First-principles data

[QSGW with the vertex] GaInO₃ II: fundamental gap from vertex-corrected quasiparticle self-consistent GW = 4.67 eV, minimum direct band gap from QSGW with vertex corrections = 4.95 eV [experiment: GaInO3 (β-Ga2O3 type, C2/m): band gap = 3.3 eV (approximate)]
[QSGW with the vertex] monoclinic AlCa₂O₆Ta (P2₁/c, #14): fundamental gap from vertex-corrected quasiparticle self-consistent GW = 7.50 eV, minimum direct band gap from QSGW with vertex corrections = 7.57 eV